Calculated properties

According to GGA-PBEsol, the band of the antisymmetric N-C stretch of CH3 bonded to N (mixed with the rock of CH3 bonded to N; 3 modes per cell) at the reacting site before the step O-Mo(NMe2)3* → O-MoH(NMe2)2* + MeN=CH2 (earlier: Mo(NMe2)4 binds at O-H and loses NMe2 as HNMe2) on low-cristobalite SiO2(101) (single-silanol coverage: 4.9 nm⁻²) (in-plane cell area of 1.6 nm²) (remark: not checked against measurements) has a per-cell infrared absorption intensity for light polarized normal to the surface of 63 km/mol. According to HSE06 hybrid DFT, the Sn_Hf-Ta_Hf associate in monoclinic HfO2 (P21/c) (total magnetization (μB): 0 for q = -1, 1 for q = -2, metastable minimum for q = -1) (remark: such energies were too low in their lab check) has an optical ionization energy (vertical) for electron detrapping from charge -2 of 1.64 eV.